Crystal  Symmetry  System  Method  Remark  Result
ordered In0.5Al0.5P0.5Sb0.5  Pmc21, no. 26  -  r2SCAN  -  atomic volume 27 A^3/atom
InGaTe5  I-4, no. 82  -  TASK  doubtful  harmonic average of the effective mass of holes over crystal directions 0.552 m_e
Ni5Sn  Cmmm, no. 65  -  r2SCAN  -  density of states within about 0.2 eV of the Fermi energy 0.965 states/eV per atom; DOS spin polarization near EF -60.25 %; maximum atom-resolved spin moment 0.509 μB
AgLi4NBr2  R-3m  on the lattice of NaLi4NBr2  PBEsol  doubtful  ε∞ (isotropic average) 5.361; long-wavelength index of refraction (isotropic average) 2.315
In2MnZnF6  Fm-3m, no. 225  -  HSE06  without LO-TO splitting  highest optical phonon frequency at Γ 464 cm⁻¹
Li2MgSnSe3S  P1, no. 1  -  r2SCAN  -  ε(0) 7
Te4Sb3AsCl4  Cm, no. 8  -  LDA  -  formation energy per atom -0.5 eV per atom
ZnSnSb2  I-42d, no. 122  +1.2% isotropic strain within the (001) plane  LDA  -  frequency of the lowest Γ-point optical mode (negative values denote imaginary frequencies) 48.50 cm⁻¹
Sc3GaAl2N6  P3m1  -  r2SCAN+SOC  -  atomic volume 13 A^3/atom
RhPd5  P4/mmm, no. 123  -3% isotropic strain within the (100) plane  r2SCAN  -  c-axis lattice parameter 11.29 angstrom; crystal density 12.18 g/cm³; mean nearest-neighbor separation 2.672 angstrom; shortest center-to-vertex distance in the Pd coordination polyhedron 2.672 angstrom; longest Pd bond length in the first coordination shell 2.868 angstrom; εzz (z normal to the (100) plane) 4.124 %
CaZn3Ge  P4mm, no. 99  -  PET-OMat-S (machine-learned potential)  -  bulk modulus B 58 GPa
Nb2WTiC4  P3m1, no. 156  -  r2SCAN-L  -  calculated bandgap energy 0.0 eV